{"compound": "FrNb(PO4)2", "space_group": "C2/m", "method": "r2SCAN shifted to the HSE06 gap", "refractive index in the long-wavelength limit": 1.73, "ion-clamped dielectric constant": 3.00, "real part of the complex refractive index at 589 nm": 1.77, "optical anisotropy Δn in the long-wavelength limit": 0.031, "birefringence at 589 nm": 0.040, "Abbe number": 25}
{"compound": "AgIn4AlTe8", "space_group": "P-42m", "method": "r2SCAN+rVV10 shifted to the HSE06 gap", "refractive index in the long-wavelength limit": 2.95, "ion-clamped dielectric constant": 8.71, "real part of the complex refractive index at 589 nm": 3.33, "optical anisotropy Δn in the long-wavelength limit": 0.073, "birefringence at 589 nm": 0.381, "direct absorption edge (α = 1 μm⁻¹) [eV]": 1.29}
{"compound": "ZnIn2VO6", "space_group": "P1", "method": "r2SCAN+U shifted to the HSE06 gap", "refractive index in the long-wavelength limit": 2.10, "ion-clamped dielectric constant": 4.42, "real part of the complex refractive index at 589 nm": 2.17, "optical anisotropy Δn in the long-wavelength limit": 0.131, "birefringence at 589 nm": 0.149, "Abbe number": 19}
{"compound": "C6H12O4·H2O", "space_group": "C2", "method": "r2SCAN+rVV10 shifted to the HSE06 gap", "refractive index in the long-wavelength limit": 1.56, "ion-clamped dielectric constant": 2.44, "real part of the complex refractive index at 589 nm": 1.57, "optical anisotropy Δn in the long-wavelength limit": 0.023, "birefringence at 589 nm": 0.024, "Abbe number": 79}